Computed values

Formula	Space group	Case	Theory	Remark	Result
Ru5CoAl6	P4/mmm	neutral ruthenium vacancy (VRu) (site 1 of 3), 24-atom supercell	MS0	-	density of electronic states g(E) within roughly 0.4 eV on either side of the Fermi level 0.667 states/eV per atom
Sr3MgP	Pm-3m	arsenic-for-phosphorus substitution (AsP), substituted fraction x = 1/8	AM05	-	density of electronic states g(E) within roughly 0.4 eV on either side of the Fermi level 0.896 states/eV per atom
Au5In8Sb2	Cm	neutral indium vacancy (VIn) (site 3 of 8), 45-atom supercell	DFT (PBEsol)	doubtful	density of electronic states g(E) within roughly 0.4 eV on either side of the Fermi level 0.347 states/eV per atom
Ti3Sn	Pm-3m	scandium-for-titanium substitution (ScTi), 16.7% Sc doping	hybrid DFT (HSE06)	-	density of electronic states g(E) within roughly 0.4 eV on either side of the Fermi level 0.919 states/eV per atom
Fe3Pt	R-3m	silver-for-platinum substitution (AgPt), substituted fraction x = 1/8	DFT (r2SCAN)	-	density of electronic states g(E) within roughly 0.4 eV on either side of the Fermi level 0.577 states/eV per atom; spin polarization near the Fermi level -50.28 %; net magnetic moment of the simulation cell (spin only) 72.81 Bohr magnetons; largest atomic spin magnetic moment 3.024 Bohr magnetons
Fe2RhPd	P4/mmm	-	HSEsol	-	density of electronic states g(E) within roughly 0.4 eV on either side of the Fermi level 0.396 states/eV per atom; largest atomic spin magnetic moment 3.613 Bohr magnetons
Ti4MoC4N	R-3m	-	SG4	-	density of electronic states g(E) within roughly 0.4 eV on either side of the Fermi level 0.339 states/eV per atom
Ir4Co	I4/m	-	BEEF-vdW	-	density of electronic states g(E) within roughly 0.4 eV on either side of the Fermi level 1.131 states/eV per atom; spin polarization near the Fermi level -6.12 %; largest atomic spin magnetic moment 1.464 Bohr magnetons
Ta2NbGa2	P4/mbm	Ti substituting for Ta, 1 in 12	DFT (PBEsol)	-	density of electronic states g(E) within roughly 0.4 eV on either side of the Fermi level 0.410 states/eV per atom
V4AuC2S	P-6m2	neutral S-on-Au antisite, 32-atom cell	DFT (PBEsol)	-	density of electronic states g(E) within roughly 0.4 eV on either side of the Fermi level 0.651 states/eV per atom
In4Ga2N5As	P1	-	hybrid DFT (HSE06)	-	density of electronic states g(E) within roughly 0.4 eV on either side of the Fermi level 0.059 states/eV per atom
Pt2NiCu5	Pbam	neutral Cu-on-Pt antisite, 32-atom cell	HISS	-	density of electronic states g(E) within roughly 0.4 eV on either side of the Fermi level 0.332 states/eV per atom